Y3Pd4 (space group R-3), nonmagnetic calculation; r2SCAN; atomic volume: 21 Å³/atom